| Crystal | Theory | Remark | Result |
|---|---|---|---|
| crystal of BAs with beryllium doping of 10^19.2 per cm³, thermally annealed at 575 °C following 825 °C growth at anion share 1 under hydrogen at 10^−3.5 bar | HSE06 (33% exact exchange in cubic BN) defect energies in mass action | an upper limit | log10(compensating charge concentration [cm^-3]) 12 |
| tantalum-doped MoS₂ containing 30 mol% WS₂, with a dopant concentration of 10^20.7 cm⁻³, after growth in 10^−4 bar of hydrogen at 1100 °C and anion share 1 followed by annealing at 675 °C | Our DFT code (r²SCAN) | hydrogen from H2 or its compound with the anion, whichever gives it the lower chemical potential; an upper limit | log10(compensating charge concentration [cm^-3]) 12 |
| SnSe containing 10^19.04 Tl atoms/cm³, grown at 300 °C and anion richness 1 (0 = anion-poor, 1 = anion-rich) | VASP (PBEsol) | an upper limit | log10(compensating charge concentration [cm^-3]) 12 |
| gallium-doped germanium grown at 850 °C with a dopant concentration of 10^19.8 cm⁻³ | VASP (PBEsol) | an upper limit | log10(compensating charge concentration [cm^-3]) 12 |
| GaSb containing 10^19 Zn atoms/cm³, grown at 450 °C and anion richness 1 (0 = anion-poor, 1 = anion-rich) | VASP (PBEsol) | an upper limit | log10(compensating charge concentration [cm^-3]) 12 |
| SnO containing 10^17 Li atoms/cm³, grown at 400 °C and anion richness 1 (0 = anion-poor, 1 = anion-rich) | VASP (PBEsol) | an upper limit | log10(compensating charge concentration [cm^-3]) 12 |
| WSe2, doped with 10^20.7 cm⁻³ Nb, grown at 1100 °C with anion share 0.92 | VASP (PBEsol with hybrid band edges) | an upper limit | log10(compensating charge concentration [cm^-3]) 12 |
| CuI containing 10^18 Na atoms/cm³, grown at 250 °C and anion richness 0.9 (0 = anion-poor, 1 = anion-rich) | HSE (33% exact exchange) defect energies in mass action | an upper limit | log10(compensating charge concentration [cm^-3]) 12 |
| WS₂ containing 10^18.5 Nb atoms/cm³, grown at 1100 °C and anion richness 0.7 (0 = anion-poor, 1 = anion-rich) | Our DFT code (r²SCAN) | an upper limit | log10(compensating charge concentration [cm^-3]) 12 |
| MoS₂ containing 10^17.85 P atoms/cm³, grown at 680 °C and anion richness 0.65 (0 = anion-poor, 1 = anion-rich) | VASP (PBEsol with hybrid band edges) | an upper limit | log10(compensating charge concentration [cm^-3]) 12 |
| GaAs containing 10^18 Zn atoms/cm³, grown at 800 °C and anion richness 0.15 (0 = anion-poor, 1 = anion-rich) | Our DFT code (r²SCAN) | an upper limit | log10(compensating charge concentration [cm^-3]) 12 |
| MoS2 with 10% WS2, doped with 10^18.5 cm⁻³ Nb, grown at 800 °C with anion share 1 and 10^−2 bar of hydrogen, annealed at 500 °C | Our DFT code (r²SCAN) | hydrogen from H2 or its compound with the anion, whichever gives it the lower chemical potential; an upper limit | log10(compensating charge concentration [cm^-3]) 12 |
| 4H-SiC, doped with 10^17.8 cm⁻³ Al, grown at 1600 °C with anion share 1 and 10^−1 bar of hydrogen, annealed at 1200 °C | Our DFT code (r²SCAN) | hydrogen from H2 or its compound with the anion, whichever gives it the lower chemical potential; an upper limit | log10(compensating charge concentration [cm^-3]) 12 |
| MoS₂ containing 10^17.6 Nb atoms/cm³, grown at 700 °C and anion richness 0.6 (0 = anion-poor, 1 = anion-rich) | Our DFT code (r²SCAN) | an upper limit | log10(compensating charge concentration [cm^-3]) 12 |
| GaP containing 10^17.25 Be atoms/cm³, grown at 750 °C and anion richness 0.2 (0 = anion-poor, 1 = anion-rich) | VASP (PBEsol) | an upper limit | log10(compensating charge concentration [cm^-3]) 12 |
| SnS containing 10^17 Na atoms/cm³, grown at 300 °C and anion richness 1 (0 = anion-poor, 1 = anion-rich) | VASP (PBEsol with hybrid band edges) | an upper limit | log10(compensating charge concentration [cm^-3]) 12 |
| crystal of Cu₂O with lithium doping of 10^17.6 per cm³, thermally annealed at 300 °C following 300 °C growth at anion share 1 under hydrogen at 10^0 bar | Our DFT code (r²SCAN) | hydrogen from H2 or its compound with the anion, whichever gives it the lower chemical potential; an upper limit | log10(compensating charge concentration [cm^-3]) 12 |
| ZnTe containing 10^16.15 As atoms/cm³, grown at 550 °C and anion richness 0.5 (0 = anion-poor, 1 = anion-rich) | HSE (33% exact exchange) defect energies in mass action | an upper limit | log10(compensating charge concentration [cm^-3]) 12 |
| GaAs–GaSb mixed crystal with 30% GaSb and Be impurities at a density of 10^18.5 cm⁻³ (growth conditions: 600 °C, anion share 0.5) | Our DFT code (r²SCAN) | an upper limit | log10(compensating charge concentration [cm^-3]) 12 |
| GaAs, doped with 10^16.1 cm⁻³ C, grown at 500 °C with anion share 0.2 and 10^−1 bar of hydrogen, annealed at 400 °C | VASP (PBEsol) | an upper limit | log10(compensating charge concentration [cm^-3]) 12 |
| MoS₂–WS₂ mixed crystal with 20% WS₂ and Nb impurities at a density of 10^20.05 cm⁻³ (growth conditions: 1100 °C, anion share 0.5) | VASP (PBEsol with hybrid band edges) | an upper limit | log10(compensating charge concentration [cm^-3]) 12 |
| crystal of BP with silicon doping of 10^16.3 per cm³, thermally annealed at 1100 °C following 1100 °C growth at anion share 1 under hydrogen at 10^−3 bar | VASP (PBEsol with hybrid band edges) | - | log10(compensating charge concentration [cm^-3]) 16.23; supersaturation in energy terms -0.285 eV |
| MoTe₂ containing 10^20.46 Nb atoms/cm³, grown at 800 °C and anion richness 0.4 (0 = anion-poor, 1 = anion-rich) | HSE06 defect energies with mass action | an upper limit | log10(compensating charge concentration [cm^-3]) 12 |
| CuGaO₂ with 10^18.5 beryllium dopant atoms per cubic centimetre, synthesized at 900 °C with the anion share set to 1 and the copper share to 1 | VASP (PBEsol with hybrid band edges) | - | log10(compensating charge concentration [cm^-3]) 19.77 |